r²SCAN predicts that F at a vacancy trap on the C sublattice of Ti2CN in I41/amd (F with 6 NN Ti, one host atom moved: N_N → N_C) (remark: not checked against measurements; the lowest interstitial has a host atom off its site, which may take a high barrier to reach; in the undisturbed crystal it would dissolve less, bind to vacancies much more strongly and perhaps move faster; the lone vacancy reconstructs, with one N atom moved from its own site to a site of C) has a binding energy of interstitial F to the vacancy (positive if they attract, without zero-point energy) of 5.09 eV and a binding energy of interstitial F to the vacancy (positive if they attract, with zero-point energy) of 5.10 eV. RPBE on rescaled r²SCAN geometries predicts that F trapped at a vacancy of Si in IrSi in Pnma (F next to 4 Ir) (remark: not checked against measurements) has a binding energy of interstitial F to the vacancy (positive if they attract, without zero-point energy) of 2.06 eV and a binding energy of interstitial F to the vacancy (positive if they attract, with zero-point energy from r2SCAN) of 2.09 eV.